Computed values

With WC, we obtain for HfTaTi2N4 (Cmmm) a DOS near EF (about ±0.2 eV) of 0.425 states/eV per atom.
With PBEsol+D3(BJ), we obtain for SrSi2 (P-3m1) a DOS near EF (about ±0.2 eV) of 0.211 states/eV per atom and a Fermi-surface average of vF of 6.280 10⁵ m/s.
Calculations on AgTi6Te2 (P-62m, no. 189) with SG4 (remark: doubtful: the average over energy may be far from the value at the Fermi level itself, and can even change the other way) yield a DOS near EF (about ±0.2 eV) of 0.833 states/eV per atom.
Calculations on In2Au2B (Immm, no. 71) with r2SCAN yield a DOS near EF (about ±0.2 eV) of 0.282 states/eV per atom.
Calculations on Ga2La3 (I4/mmm, no. 139) (biaxially strained by +3% in the (001) plane, cell otherwise fixed) with SCAN+rVV10 yield a DOS near EF (about ±0.2 eV) of 1.193 states/eV per atom, an energy difference ΔE with respect to the unstrained lattice of 12.87 meV atom⁻¹ and a mean biaxial stress (tension positive) of 2.349 GPa.
With mBEEF, we obtain for Au2Pt3 (P-3m1, no. 164) (under biaxial strain of +2% in the (11-20) plane) a DOS near EF (about ±0.2 eV) of 0.835 states/eV per atom, an energy difference ΔE with respect to the unstrained lattice of 11.62 meV atom⁻¹ and a mean biaxial stress (tension positive) of 6.121 GPa.
With LDA, we obtain for AlPt2 (I4/mmm, no. 139) a DOS near EF (about ±0.2 eV) of 0.362 states/eV per atom and a Fermi-surface average of vF of 8.538 10⁵ m/s.
With OFR2, we obtain for ZnFe6Ge (P4/mmm, no. 123) (biaxially strained by +1.6% in the (001) plane, cell otherwise fixed) a DOS near EF (about ±0.2 eV) of 0.438 states/eV per atom, a spin polarization around the Fermi energy of -52.72 % and a highest spin moment of any atom of 2.545 μ_B.
With optB88-vdW, we obtain for B19 PtV (uniaxially strained by +1.6% along [010]) a DOS near EF (about ±0.2 eV) of 1.077 states/eV per atom, a Fermi-surface average of vF of 2.975 10⁵ m/s, an energy difference ΔE with respect to the unstrained lattice of 4.551 meV atom⁻¹ and a longitudinal stress in uniaxial tension (+) or compression (−) of 6.282 GPa.
With PBEsol, we obtain for TiNbC (P4/nmm, no. 129) a DOS near EF (about ±0.2 eV) of 0.728 states/eV per atom, a polycrystalline shear modulus in the Voigt-Reuss-Hill approximation of 112.2 GPa, a Young's modulus (Voigt–Reuss–Hill average) of 284.6 GPa, a second-order elastic constant C11 of 373.6 GPa, a second-order elastic constant C12 of 202.5 GPa and a second-order elastic constant C13 of 114.6 GPa.
Calculations on Al5CuW2 (P4/mmm, no. 123) with mBEEF yield a DOS near EF (about ±0.2 eV) of 0.113 states/eV per atom.
Calculations on PdTaHg (P4/nmm, no. 129) with rMS-RPBEl yield a DOS near EF (about ±0.2 eV) of 0.426 states/eV per atom.
With rMS-RPBEl, we obtain for Ga3InP2Sb2 (P3m1, no. 156) (under biaxial strain of +3% in the (0001) plane) a DOS near EF (about ±0.2 eV) of 0.043 states/eV per atom.
Calculations on Rh3Y2Ge (R-3m, no. 166) with PBEsol yield a DOS near EF (about ±0.2 eV) of 0.547 states/eV per atom, a direction-averaged Drude plasma frequency of 4.326 eV, a free-carrier plasma energy in the ab plane of 3.428 eV, a free-carrier plasma energy in the c direction of 5.712 eV, a ⟨ρλ⟩ (orientational average) of 12.99 10⁻¹⁶ Ω m² and a resistivity–mean free path product in the basal plane of 19.43 10⁻¹⁶ Ω m².
With LDA, we obtain for D019 Co3W a DOS near EF (about ±0.2 eV) of 0.916 states/eV per atom, a spin polarization around the Fermi energy of -0.99 % and a highest spin moment of any atom of 0.231 μ_B.
With HSE06, we obtain for Pt2BaAs (I-42d, no. 122) (remark: doubtful) a DOS near EF (about ±0.2 eV) of 0.213 states/eV per atom.
Calculations on WO2 (Fm-3m, no. 225) with HSE06 yield a DOS near EF (about ±0.2 eV) of 1.278 states/eV per atom and a Fermi-surface average of vF of 2.459 10⁵ m/s.
Calculations on Ag2Rh3Sb (P-3m1, no. 164) with LDA yield a DOS near EF (about ±0.2 eV) of 0.912 states/eV per atom.
Calculations on δ-Ni3Nb (uniaxially strained by +2% along [010]) with r2SCAN+rVV10 yield a DOS near EF (about ±0.2 eV) of 0.644 states/eV per atom, an energy difference ΔE with respect to the unstrained lattice of 4.336 meV atom⁻¹ and a longitudinal stress in uniaxial tension (+) or compression (−) of 5.664 GPa.
With LDA, we obtain for BeAg2SnTe4 (I-42m) (+1.5% shear strain between [100] and [001]) a DOS near EF (about ±0.2 eV) of 0.203 states/eV per atom.
With MS0, we obtain for InZnY2 (P4/mmm, no. 123) (+2.4% [001] uniaxial strain, lateral dimensions fixed) a DOS near EF (about ±0.2 eV) of 0.685 states/eV per atom, a Fermi-surface average of vF of 3.686 10⁵ m/s, an energy difference ΔE with respect to the unstrained lattice of 3.445 meV atom⁻¹ and a longitudinal stress in uniaxial tension (+) or compression (−) of 2.056 GPa.
With OFR2, we obtain for Mo4TaNb (Cmm2, no. 35) a DOS near EF (about ±0.2 eV) of 0.549 states/eV per atom.
Calculations on CdZn4O2Te3 (R3m) with r2SCAN+D3(BJ) yield a DOS near EF (about ±0.2 eV) of 0.099 states/eV per atom.
With LDA, we obtain for SnZrSe2Te2 (P3m1, no. 156) (using the ZrTiSe2Te2 cell parameters) a DOS near EF (about ±0.2 eV) of 0.451 states/eV per atom.